gas-phase reaction IF5 → IF4 + F; a collision-limit estimate on PBE0-D3(BJ) (remark: not checked against measurements); log10(k∞,max/s⁻¹) at 200 °C: -22.1; log10(k∞,max/s⁻¹) at 300 °C: -15.1; log10(k∞,max/s⁻¹) at 400 °C: -10.2
isolated neutral Ba–Tl atom pair, lowest-energy state found, with respect to the isolated atoms; scalar-relativistic MP2 (remark: not checked against measurements); pair interaction energy at an interatomic distance of 1 Å: 383.1 eV; pair interaction energy at an interatomic distance of 1.1 Å: 247.7 eV
a-Ti₅₄B₃₆N₁₀, formed by rapid cooling of the melt; PBEsol (remark: some light atoms bonded to each other; a learned potential made the glass); minimum N–N nearest-neighbour separation: 2.47 Å; shortest N–B distance: 1.43 Å; shortest N–Ti distance: 1.91 Å; minimum B–B nearest-neighbour separation: 1.62 Å; shortest B–Ti distance: 2.06 Å; minimum Ti–Ti nearest-neighbour separation: 2.38 Å
orthorhombic ZrIr (space group Cmcm), after r2SCAN structural relaxation, unit cell with a < c < b; PBEsol + Boltzmann transport with a constant mean free path (remark: the same calculation in r2SCAN missed its lab check; so anisotropic that a polycrystal's value can lie far from the mean); apparent carrier concentration from the magnitude of the mean Hall coefficient at 295 K: 1.37 ×10²² cm⁻³; Hall mobility at 295 K divided by the mean free path in nm: 2.68 cm²/(V s)
theta-Al₂O₃, aluminum vacancy defect neighboring fluorine replacing oxygen (Vac(Al)–F(O)), energetically preferred configuration in each charge state; r²SCAN (remark: not checked against measurements); acceptor ionization energy (0/1-): 0.48 eV; rate of change with pressure of E_T − E_V for the (0/-1) level: -9 meV/GPa; linear pressure coefficient of E_CBM − ε(0/-1): 54 meV/GPa
W (110), bare, reaction Mo(MeCp)(CO)2(NO) → Mo(MeCp)(CO)(NO)* + CO* (Mo(MeCp)(CO)2(NO) = dicarbonyl(methylcyclopentadienyl)(nitrosyl)molybdenum), A = 1.13 nm² per cell; RPBE//r2SCAN+rVV10 (remark: r2SCAN+rVV10 missed its lab check on barriers; the adsorbed molecule has a nearly broken bond); activation barrier relative to the adsorbed state: 0.39 eV
(111̄)/(1̄1̄5)[11̄0] Σ3 asymmetric tilt GB in CsCl-structured RuAl; r²SCAN (remark: not checked against measurements); separation energy: 4.33 J/m2
isolated neutral Ti–Y atom pair, lowest state identified, atoms colliding head-on, vs. initial relative kinetic energy; scalar-relativistic LDA (remark: not checked against measurements); minimum approach distance at an energy of 1 eV: 1.707 Å; minimum approach distance at an energy of 3 eV: 1.636 Å; minimum approach distance at an energy of 10 eV: 1.489 Å; minimum approach distance at an energy of 30 eV: 1.292 Å; minimum approach distance at an energy of 100 eV: 1.038 Å; minimum approach distance at an energy of 300 eV: 0.806 Å
intact In–O bond near the amorphous HfO₂/amorphous In₂O₃ interface, 0.5 Å into the amorphous In2O3 from interface 1, total charge 0, reaction: among the atoms of In-O + H2, a step that breaks In-O, In-O, In-O, In-O, In-O, In-O and H-H and forms In-O, In-O, In-O, In-H, In-H, In-O, In-O, In-O and O-H; r²SCAN (remark: one path at one site in one model; a more direct path may be much lower; only H's modes are counted; not checked against measurements); vibrational zero-point term in the forward activation barrier for ¹H: -0.029 eV; ZPE correction to E_a,fwd with D in place of H: -0.020 eV; zero-point vibrational energy correction to the reverse activation barrier, ordinary hydrogen (¹H): -0.078 eV; ΔE_ZPE,rev (D): -0.055 eV; ZPE correction to the reaction energy (H): 0.049 eV; zero-point vibrational energy (ZPVE) correction to the energy of reaction, deuterium case: 0.035 eV
a-InGaZnO₄ cooled at a rate of 270 × 10¹² K/s, O atom (bonded to 2 In and 1 Ga; 3.30 Å from the defect) at interstitial H (charge +1; as a hydroxyl; nearest metals Zn at 2.5 Å, In at 2.8 Å, In at 2.8 Å, Ga at 3.0 Å and In at 3.1 Å); r²SCAN (remark: not checked against measurements; a learned potential made the glass; without the cell's charged background, about 0.2 eV higher per unit of positive charge; with the core hole its sign may differ); initial-state O 1s core-level binding energy shift relative to the O average in the defect-free film: -0.01 eV; O 1s binding energy shift in the initial-state approximation, relative to the same atom without the defect: 0.16 eV
isolated neutral Rb–Hf atom pair, lowest state identified, atoms colliding head-on, vs. initial relative kinetic energy; scalar-relativistic r2SCAN (remark: not checked against measurements); minimum approach distance at an energy of 300 eV: 0.931 Å; minimum approach distance at an energy of 1000 eV: 0.685 Å; minimum approach distance at an energy of 3000 eV: 0.507 Å
gaseous CrO2F2 in the saturated vapor over solid CrO2F2, layered solid with P21/c symmetry and 4 formula units per primitive unit cell; PBE0-D4//rev-vdW-DF2 (remark: the same calculation in rev-vdW-DF2 missed its lab check on differences between like compounds; melting and decomposition are ignored; the volume may be wrong, to judge by measurements; the crystal's bond lengths may be wrong, to judge by measurements); mole fraction x at the 1 Torr vapor-pressure temperature: 1